We ran optB86b-vdW on r2SCAN geometries on a substitutional cadmium atom in hexagonal zirconium [P63/mmc, #194] (remark: not checked against measurements) and found that its dissolution energy of Cd, referenced to bulk Cd is -0.19 eV.
We ran r2SCAN on orthorhombic hafnium disilicide [Cmcm, #63] (C49 (axes c < a < b), (100)-plane shear along [001], relaxed shear with all other stresses zero) and found that its ΔV/V_0 at shear strain γ = 1.4% is 0.0 %, its ΔV/V_0 at shear strain γ = 3.5% is 0.2 %, its ΔV/V_0 at shear strain γ = 7% is 0.7 % and its ΔV/V_0 at shear strain γ = 10.5% is 1.6 %.
We ran HSE06 ΔSCF on r2SCAN+rVV10 geometries on an N atom (bonded to 2 C and Sn, and to Ga of the surface; one of 2 alike) of intact adsorbed Sn(NMe2)4 on clean (10-10) surface of GaN (adsorbed at a surface density of 1.01 × 10¹⁴ per cm²) (remark: not checked against measurements) and found that its XPS chemical shift of N 1s relative to nitrogen bonded to 2 C and Sn in gaseous tetrakis(dimethylamino)tin is 0.11 eV.
When the etch step (*C)2(*CH)CH + H2O(g) → (*C)(*CH)CH(OH) + *CH (H2O breaking the C-C back bond) on (2×1)-reconstructed diamond(100), dimer atoms each terminated by one H (1.01 nm² slab model) is calculated with RPBE//r2SCAN+rVV10 (remark: not checked against measurements), the adsorption energy E_ads before reaction (negative = exothermic) is 0.06 eV and the reaction energy from separated reactants to product is 4.10 eV.
We ran r2SCAN on HSE06 geometries on the scandium–fluorine complex (Sc_{Mg}–F_{O}) in cubic magnesia [Fm-3m, #225] (charge 0, spin 1, about Cs symmetry, nucleus: O with 6 Mg at 2.10 to 2.13 Å, 4.56 Å from the atom with the most spin, mean of 2 alike) (remark: the ground state is unsure; in a test radical the isotropic part was over 25% off the all-electron value) and found that its ¹⁷O Fermi contact term is -11.6 MHz and its ¹⁷O anisotropic HFCC A_aniso (A∥ = A_iso + 2A_aniso) is -0.59 MHz.
When an unsupported 6-cation-layer (010) slab cleaved from ferroelectric o-ZrO2 (Pca21) (P ∥ c, bare 2×1 slab cell, 1 La-for-Zr substitution(s) and 1 H interstitial(s) per 54 Å², dopants in the top cation layer) is calculated with LDA on r2SCAN+rVV10 geometries (remark: the same calculation in r2SCAN+rVV10 missed its lab check; the doped film is only metastable with the dopants in the middle), the seg. energy w.r.t. mid-film (negative means favorable) is -1.503 eV per La.
We ran r2SCAN on cleavage through a sheet of Mg on Mo sites in the (100) plane of cubic molybdenum [Im-3m, #229] (2.52 Mg atoms/nm² (1 per 4 primitive surface cells), charge-neutral supercell, cleaved between atomic layers 1.58 Å apart) (remark: r2SCAN probably overstates the clean faces' magnetism) and found that its maximum local magnetic moment at a rigid opening of 2.2 Å is 1.00 Bohr magnetons and its maximum local magnetic moment at large rigid separation is 1.11 Bohr magnetons.
When atomic phosphorus occupying a subsurface interstice of aluminum/ruthenium-terminated RuAl(110) (P in its lowest-energy position at 2.15–4.3 Å depth, 1.3 atoms nm⁻²) is calculated with r2SCAN+rVV10 on rescaled rev-vdW-DF2 geometries (remark: the same calculation in rev-vdW-DF2 missed its lab check on pure metals; the slab may have a lower magnetic state; a host atom moved far off its site; metastable, as a structure with a displaced host atom lies lower), the reaction energy ΔE for PH3(g) → absorbed P + 3/2 H2(g) (ΔE < 0 exothermic) is 1.70 eV and the E_rel with respect to P_ads is 3.86 eV.
When the transition state of the gas-phase ligand exchange BH(CH3)2 + SiH4 → BH2CH3 + SiH3CH3 (singlet path) is calculated with ωB97X-D3(BJ), the bond-forming Si···C distance is 2.06 Å and the Mayer bond index for the forming Si-C bond is 0.61.
We ran CCSD(T) with measured sublimation enthalpies and rev-vdW-DF2's formation energy of the solid on the reaction Ni(Me-amd)2(g) + 4 AlH3(N(CH3)3)(g) → NiAl3(s) + AlH2(Me-amd)(g) + CH3NC(CH3)NCH2(g) + 4 N(CH3)3(g) + 11/2 H2(g) (Me-amd: N,N'-dimethylacetamidinate) and found that its 298 K reaction enthalpy is -1.29 eV.
When LuAlSi [Cmcm] ((110) top surface, current in that plane and perpendicular to [1-10], single crystal with fully diffuse surfaces) is calculated with r2SCAN + a Boltzmann size-effect model (remark: not checked against measurements; its bulk resistivity comes from a calculation that missed its lab check), the resistivity of a 5 nm wide square wire at 295 K is 56.8 μΩ cm, the resistivity of a 10 nm wide square wire at 295 K is 34.8 μΩ cm and the resistivity of a 20 nm wide square wire at 295 K is 23.7 μΩ cm.
We ran PBE0-D3(BJ)//ωB97X-D3(BJ) on the reactant complex of the gas-phase protolysis MoO2I2 + (CH3)2NNH2 → MoO2(CH3N(CH3)NH)I + HI (singlet spin state) (remark: not checked against measurements) and found that its ΔH_298 with respect to the isolated reactants is -73.5 kJ/mol.
When a bilayer of GaSe-type GaInS2 (S-In-Ga-S from the bottom) on PtSe2 in AbC BccB stacking (stacking sequence read from the bottom up, capital letters denote anions, lattice-matched by strain) is calculated with rev-vdW-DF2 (remark: not checked against measurements; sensitive to the choice of valence shells), the energy relative to AbC AbbA stacking is 6.24 meV per unit cell and the vdW gap d_vdW (atomic plane to atomic plane) is 3.041 Å.
We ran transition-state theory on ωB97M-V//r2SCAN+rVV10 with a CCSD(T) cluster correction on the etch step (*O)2SiF2 + Cl(g) → (*O)SiClF2 + *O• (Cl• breaking the Si-O back bond, from the Si side; once the site has reacted with 1 HF) on amorphous SiO2 film surface carrying 4.1 fluorine atoms per nm² (site with one Si atom initially bonded to two F (1.56, 1.57 Å) and two O (1.60, 1.60 Å), 1.45 nm² surface cell) (remark: this method missed its lab check on barriers; one patch of a glass that a learned potential made; one site of one small amorphous model; semilocal DFT tends to lower or remove radicals' barriers; the surface is metastable, as it has a lower form) and found that its log10 of the unimolecular rate constant in s⁻¹ at 25 °C, adsorbed state to transition state is -18.5, its log10 of the unimolecular rate constant in s⁻¹ at 250 °C, adsorbed state to transition state is -5.5 and its log10 of the unimolecular rate constant in s⁻¹ at 600 °C, adsorbed state to transition state is 1.4.
When oxygen vacancy in 1:2:4 amorphous Ga-Sn-Zn oxide (Ga:Sn:Zn cation ratio) (E_F at the CBM, referenced to ½O2) is calculated with HSE06 (remark: a learned potential made the glass; not checked against measurements; some of its traps are shallow in r2SCAN, and may ionise in a larger cell), the σ(E_f) over sites, q = 0 is 0.64 eV.
When the gas-phase dissociative ionization e⁻ + CrO2H(NMe2) → CrO2(NMe2) + H⁺ + 2 e⁻ is calculated with CCSD(T)//ωB97X-D3(BJ) (remark: not checked against measurements; some of this molecule's thresholds have a large triples correction; spin-contaminated), the reaction threshold energy from thermochemistry at 0 K is 16.30 eV.
When a Zn atom (neighbours O at 1.87, 1.98, 1.99 and 2.22 Å; nearest metal Zn at 2.72 Å; 3.55 Å from the defect) at interstitial H (charge +1; as a hydroxyl; nearest metals Zn at 2.4 Å, Zn at 2.5 Å, Zn at 2.6 Å, Zn at 3.2 Å and Zn at 3.2 Å) in amorphous ternary oxide containing gallium and zinc in a mole ratio of 1 to 2 is calculated with r2SCAN (remark: not checked against measurements; a learned potential made the glass; without the cell's charged background, about 0.2 eV higher per unit of positive charge; with the core hole its sign may differ), the Zn 1s BE shift (initial state only) vs. mean Zn BE of the defect-free film is 0.60 eV and the Zn 1s binding energy shift in the initial-state approximation, relative to the same atom without the defect is 0.40 eV.
We ran transition-state theory with Eckart tunneling on PW6B95-D3(BJ)//ωB97X-D3(BJ) on the gas-phase oxidative addition Rh(C2H4)Cp + HF → RhH(C2H4)CpF (remark: the same calculation in ωB97M-V missed its lab check on rates; may be far slower at low pressure) and found that its log10 rate constant (cm3 molecule-1 s-1, 100 °C, high-P limit) is -16.6, its log10 rate constant (cm3 molecule-1 s-1, 200 °C, high-P limit) is -15.9, its log10 rate constant (cm3 molecule-1 s-1, 300 °C, high-P limit) is -15.4 and its log10 rate constant (cm3 molecule-1 s-1, 400 °C, high-P limit) is -15.0.
When the yttrium–aluminum complex (Y_{La}–Al_{La}) in A-lanthanum(III) oxide (charge -1, spin 1/2, about Cs symmetry, nucleus: Al with 4 O at 1.78 to 1.82 Å, 1 Y at 3.19 Å and 2 La at 3.24 Å, part of the defect, 3.19 Å from the atom with the most spin) is calculated with DD-PBE0 on HSE06 geometries, the ²⁷Al C_Q is 8.85 MHz and the Voronoi spin population of the atom is 0.004 electrons.
We ran binary-encounter-Bethe (BEB) theory on G0W0 levels//ωB97X-D3(BJ) on gaseous As(CF3) (name: (trifluoromethyl)arsenic) (remark: not checked against measurements) and found that its total electron-impact ionization cross section Q_ion(100 eV) is 8.47 Å², its total electron-impact ionization cross section Q_ion(200 eV) is 7.29 Å², its total electron-impact ionization cross section Q_ion(500 eV) is 4.61 Å² and its total electron-impact ionization cross section Q_ion(1000 eV) is 2.88 Å².
When the titanium–aluminum complex (Ti_{Si}–Al_{Si}) in beta-trisilicon tetranitride (charge -1, atom: N with 1 Si at 1.69 Å, 1 Al at 1.83 Å and 1 Ti at 1.83 Å, 1.8 Å from the defect) is calculated with r2SCAN, the ground-state Bader charge of N is -1.99 e and the Bader charge difference Δq of N (defective minus pristine crystal) is 0.32 e.
We ran r2SCAN+rVV10//rev-vdW-DF2 on CH3N(CH2)CH2CH2N(CH3)CH3 adsorbed on (110)-oriented, Al/Co-terminated CoAl after prior adsorption of 2.2 I atoms per nm² (lateral cell area: 0.91 nm²) (remark: the same calculation in rev-vdW-DF2 missed its lab check on clean surfaces; the slab's lower magnetic state isn't used) and found that its formation energy referenced to gas-phase CH4, NH3 and H2 is 5.13 eV and its change in adsorption energy relative to the clean surface (positive = weaker binding) is -0.09 eV.
When a shorted capacitor of wurtzite Ga0.67Sc0.33N (0001) between Rh(111) electrodes (8 cation planes thick, ordered alloy with zigzag chains of the rarer cation, fcc Rh strained to fit the film, abrupt single-domain model, at the interface that the polarization points away from) is calculated with r2SCAN+rVV10 (remark: not checked against measurements), the area-normalised count of contacts from film gallium to electrode rhodium is 14.1 per nm², the minimum distance between Ga in the film and Rh in the electrode is 2.75 Å and the mean interfacial bond length between film Ga and electrode Rh is 2.96 Å.
We ran HSE06 on indium replacing tin in rutile stannic oxide [P42/mnm, #136] (net magnetization 2 μB (q = +1), 1 μB (q = 0)) (remark: such energies were too low in their lab check) and found that its vertical PL energy, conduction band electron captured by the defect at q = +1 is 1.29 eV and its vertical absorption energy for exciting a valence band electron to the defect at charge +1 is 1.57 eV.